{"compound": "hexagonal SrRu2O6", "space_group": "P6_3/mcm, hexagonal", "system": "(10-12) surface, outermost layer 2 O, subsurface Ru, from the bulk band edges", "method": "r²SCAN", "ionisation energy [eV]": 6.06}
{"compound": "monoclinic Y6Ge2Te3S", "space_group": "C2/m, monoclinic", "system": "(001) surface, outermost layer half a layer of S, subsurface Y", "method": "r2SCAN+rVV10", "surface energy per unit area [J/m^2]": 1.11}